Computed values

SCAN gives TiNi (P31m) a density of states within about 0.4 eV of the Fermi level of 0.870 states/eV per atom, a spin polarisation near the Fermi level of 25.28 % and a largest spin moment on one atom of 0.415 μB.
DFT-PBEsol predicts that Mo replacing Fe (MoFe) in FeSc3C3 (Cmcm) (substituted fraction x = 1/4) has a density of states within about 0.4 eV of the Fermi level of 0.579 states/eV per atom, a spin polarisation near the Fermi level of -4.23 %, a net spin moment of the cell of 0.594 μB and a largest spin moment on one atom of 0.541 μB.
TPSS predicts that AgAl5 (P4/mmm) has a density of states within about 0.4 eV of the Fermi level of 0.372 states/eV per atom.
DFT-PBEsol predicts that K substituting for Ba (14-fold site) in Ba3Ga2Al3 (P63/mmc) (1 in 12) has a density of states within about 0.4 eV of the Fermi level of 0.482 states/eV per atom.
r2SCAN+rVV10 predicts that CrPd14Te (P4/mmm) has a density of states within about 0.4 eV of the Fermi level of 1.158 states/eV per atom, a spin polarisation near the Fermi level of 21.07 % and a largest spin moment on one atom of 3.475 μB.
r2SCAN+rVV10 predicts that Fe5Co (P2/m) has a density of states within about 0.4 eV of the Fermi level of 0.565 states/eV per atom, a spin polarisation near the Fermi level of -46.02 % and a largest spin moment on one atom of 2.860 μB.
DFT (r2SCAN) gives Al replacing Si (AlSi) in PdLaSi (P63/mmc) (substituted fraction x = 1/8) a density of states within about 0.4 eV of the Fermi level of 0.720 states/eV per atom.
DFT-PBEsol predicts that Ti11PdIr4 (C2) (middle pair) has a density of states within about 0.4 eV of the Fermi level of 1.106 states/eV per atom and an interaction energy of the pair (negative for attraction) of 0.156 eV.